At the GGA-PBEsol level, rhombohedral BInN2 (space group R3m, no. 160) (remark: doubtful) shows a mean high-frequency relative permittivity of 8.042 and a static refractive index n(0) averaged over directions of 2.836. At the GGA-PBE level, cubic perovskite CdF3Rb (+1.5% shear, axes [001] and [110]) shows a mean high-frequency relative permittivity of 2.427 and a static refractive index n(0) averaged over directions of 1.558. At the r²SCAN level, tetragonal Li3O4Sb (space group I4/mmm, no. 139) shows a mean high-frequency relative permittivity of 3.760, a static refractive index n(0) averaged over directions of 1.939 and a Δn (ne − no) of -0.028. In experiments on OZn (P63mc), the electronic permittivity is 3.7 (wurtzite, 298 K). According to PBE+D3, OZn (remark: doubtful) has a mean high-frequency relative permittivity of 5.312. Experimentally, AlAs (F-43m) has an electronic permittivity of 8.16 (sphalerite, extrapolated to high frequency) and a refractive index of 3.2 (sphalerite, at 540 nm). According to LDA, AlAs has a mean high-frequency relative permittivity of 9.817, a static refractive index n(0) averaged over directions of 3.133 and a Δn (ne − no) of 0.000. Experiment gives AlSb (F-43m) an electronic permittivity of 10.2 (optical dielectric constant). At the PBE+D3(BJ) level, wurtzite AlSb (space group P63mc) (remark: doubtful) shows a mean high-frequency relative permittivity of 11.48. At the GGA-PBEsol level, hexagonal CaLiP (space group P-62m, no. 189) (under biaxial strain of -1% in the (0001) plane) (remark: doubtful) shows a mean high-frequency relative permittivity of 8.529 and a static refractive index n(0) averaged over directions of 2.920. In experiments on Ba0.5Sr0.5TiO3 (alloy, Pm-3m), the electronic permittivity is 5.37 (298 K, square of refractive index, film deposited at 0% OMR, refractive index squared) and the refractive index is 2.37 (film, at 600 nm, 298 K). At the GGA-PBEsol level, BaSrTi2O6 (space group P4/mmm) shows a mean high-frequency relative permittivity of 6.562, a static refractive index n(0) averaged over directions of 2.562 and a Δn (ne − no) of 0.002.